At the a relaxation time of 10 fs in r²SCAN with spin-orbit coupling level, RbAuTe [Pmma] (temperature: 600, doping: 20) shows a maximum n-type power factor at 600 K (τ = 10 fs) of 10.9 μW/(cm K²) and a p-type PF_max (600 K, τ = 10 fs) of 30.2 μW/(cm K²).
At the r²SCAN with spin-orbit coupling level, PdO2 [No. 58] (temperature: 600, doping: 21) shows a maximum n-type power factor at 600 K (τ = 10 fs) of 65.6 μW/(cm K²), a doping-optimised n-type power factor along the most favourable axis at 600 K for a 10 fs scattering time of 78.4 μW/(cm K²), a conductivity mass for p-type doping of 10²¹ cm⁻³ at 600 K of 2.57 m_e, a p-type PF_max (600 K, τ = 10 fs) of 72.7 μW/(cm K²) and a maximum p-type power factor along the best axis at 600 K (τ = 10 fs) of 111.1 μW/(cm K²).
According to a relaxation time of 10 fs in r²SCAN, Li3CuTiSe4 [No. 111] (temperature: 600, doping: 21) has a maximum n-type power factor at 600 K (τ = 10 fs) of 19.2 μW/(cm K²) and a p-type PF_max (600 K, τ = 10 fs) of 25.3 μW/(cm K²).
According to Boltzmann transport at a constant relaxation time (r²SCAN's bands fitted to HSE06's, with spin-orbit coupling), Ca2RuH4 [No. 139] (temperature: 600, bands: hse06, doping: 21) has a maximum n-type power factor at 600 K (τ = 10 fs) of 5.2 μW/(cm K²), a doping-optimised n-type power factor along the most favourable axis at 600 K for a 10 fs scattering time of 5.6 μW/(cm K²), an n-type power factor anisotropy at 600 K (best-axis peak over worst-axis value at the same doping) of 1.1, a CRTA Seebeck coefficient α at a p-type doping level of 10²¹ cm⁻³ and 600 K of 252 μV/K, a conductivity mass for p-type doping of 10²¹ cm⁻³ at 600 K of 5.35 m_e and a Nv*K* at 600 K for a hole density of 10²¹ cm⁻³ of 1.7.